Simulation summary

Calculations on the reaction of adsorbed MoO2Br2 with adsorbed B to give adsorbed MoO2Br and adsorbed BBr on Mo(321) pre-covered with 16.2 B atoms per nm² (1.11 nm² cell) with harmonic transition-state theory on r2SCAN+rVV10//rev-vdW-DF2 (remark: the same calculation in rev-vdW-DF2 missed its lab check on clean surfaces' barriers; it may split as it lands; the search may have missed a lower arrangement of the layer; may be too fast, as any rise to the separated fragments isn't counted) yield a log10 of the forward rate constant in s⁻¹ (200 °C, per site at unit coverages) of 1.1, a log10 of the forward rate constant in s⁻¹ (300 °C, per site at unit coverages) of 3.3 and a log10 of the forward rate constant in s⁻¹ (400 °C, per site at unit coverages) of 4.8.

Calculations on a 3-atom Sn cluster on W(110), with half a layer of O in threefold hollows (2×1) (lowest form found, unreacted with the surface) with DFT (PBEsol) (remark: the same calculation in r2SCAN+rVV10 missed its lab check; the program warned about an electronic state) yield a binding energy per atom against free atoms (positive if bound) of 3.72 eV.

With DD-r2SCAN, we obtain for Rh on Ge's site in rutile GeO2 (P42/mnm) (net spin 2 μB at charge +1 and 1 μB at charge 0) (remark: such values missed their lab check) an emission width at 0 K (electron capture at charge +1) of 0.56 eV.

Calculations on a freestanding 0.41 nm thick membrane with (11-20) surface orientation, made of Cu2Al3 (P-3m1) (2 atomic layers) with DFT (r2SCAN) yield a relaxed interlayer spacing (layers 1 and 2 from the top) of 2.022 Å.

Calculations on *CH2CCH → *CHCCH + *H over Rh(100) with rev-vdW-DF2 (remark: this method missed its lab check) yield an activation barrier from the adsorbed reactant of 0.82 eV.

With DFT (r2SCAN), we obtain for an In atom (bonded to 5 O; 3.41 Å from the defect) at an O vacancy with one H 3.5 Å away (charge -1; as H on metal; the missing O was bonded to 1 In, 1 Ga and 1 Zn; the metals nearest to the vacant site are Zn at 1.7 Å, In at 1.9 Å, In at 2.4 Å, Zn at 3.3 Å and In at 3.4 Å) in non-crystalline In–Ga–Zn oxide with [In]:[Ga]:[Zn] = 2:1:2 (remark: not checked against measurements; a learned potential made the glass; it may ionize in a larger cell; metals trap two of the electrons, and in HSE06 such forms are almost never as stable as charge +1; without the cell's charged background, about 0.2 eV higher per unit of positive charge; with the core hole its sign may differ) an initial-state In 1s binding-energy shift (relative to its element's mean in the defect-free film) of 0.00 eV and an initial-state In 1s binding-energy shift (relative to the same atom without the defect) of 0.03 eV.

With r2SCAN+rVV10, we obtain for a gain peak (mostly the antisymmetric N-C stretch of CH3 bonded to N; the lower in wavenumber of 2 such) in the infrared difference spectrum (after less before, reacting groups only, field normal to the surface, 20 cm-1 line width) of the step Hf-O-H* + SiH(NMe2)3 → Hf-O-SiH(NMe2)2* + HNMe2 (earlier: HfCl4 binds at O-H and loses Cl as HCl, then H2O replaces the grafted group's Cl with OH, releasing HCl (three times)) on α-cristobalite SiO2(101) with 4.9 single silanols per nm² (1.6 nm² cell) (remark: such values missed their lab check in r2SCAN+rVV10; the product may have lower forms) a harmonic wavenumber of 1140 cm-1.

Calculations on an O atom (bonded to 3 Ga at 1.83 to 1.92 Å) in amorphous oxide of In and Ga in the atomic ratio 1:2 (defect-free, quenched sample 5) with LAK on r2SCAN geometries (remark: such values missed their lab check; a learned potential made the glass) yield a quadrupole coupling C_Q of ¹⁷O of 4.67 MHz.